Calculated properties

crystal; system; method; remark; mean ICOHP of the intact back bonds to F, O before the modification (surface Ti bonded to 1 F of the added atoms) [eV]; mean ICOHP of the intact back bonds to F, O after the modification (surface Ti bonded to 1 F of the added atoms) [eV]
fluorinated anatase-phase TiO₂(101) with 5.2 and 5.2 nm⁻² of terminal and bridging F respectively, after replacing 3.4 nm⁻² O by 2 F each; in-plane supercell area: 1.16 nm2; r²SCAN+rVV10; "a rebuilt layer, which a real surface needn't reach; from a provisional projection"; -3.99; -4.56